Ca on Si's site in 3C-SiC (F-43m) (charge -1, 1 unpaired electron, no free-carrier scattering, 1e20 defects/cm³) was studied in HSE06 (partly with r²SCAN force constants) + T-matrix and Boltzmann transport (remark: the same calculation in r2SCAN missed its lab check on dopants that give free carriers; the defect's scattering is probably a little low; leaves out scattering by the defect's spin or reorientation; may not be converged in the phonon mesh; from a small supercell, whose images affect the defect strongly), where its κ_lat(200 K) equals 311 W m⁻¹ K⁻¹, its κ_lat(400 K) equals 177 W m⁻¹ K⁻¹ and its κ_lat(600 K) equals 127 W m⁻¹ K⁻¹.
The point defect As_{N} in wurtzite aluminum nitride (isotropic average, with 1e20 neutral defects per cm³) was studied in PBEsol (partly with r²SCAN force constants) + T-matrix and Boltzmann transport (remark: the same calculation in r2SCAN missed its lab check), where its κ_lat(200 K) equals 165 W m⁻¹ K⁻¹, its κ_lat(400 K) equals 95.8 W m⁻¹ K⁻¹ and its κ_lat(600 K) equals 69.5 W m⁻¹ K⁻¹.